{"compound": "Si vacancy with added 4 H near the interface of SiO2 on the polar faces of 4H-SiC", "system": "Si-face (0001) 4H-SiC under study at interface 1 with SiO2, defect depth 3.2 Å in the 4H-SiC", "method": "HSE06", "remark": "one site in one model; not checked against measurements", "binding energy (positive if bound) relative to 4 separate atoms of interstitial H 7.0 Å into the 4H-SiC (Fermi level at the CBM of 4H-SiC) [eV]": 8.26}